First-principles data

the reaction cyclo[CCCHCHCH]* → CCHCHCHC* on Pt(111); rev-vdW-DF2; length of the breaking C-C bond at the TS 1.90 Å; TS imaginary mode frequency with a frozen slab (absolute value) 403 cm^-1; net atomic Bader charges summed over the adsorbate in the transition state -0.23 e; ZPE correction to E_a,fwd -0.07 eV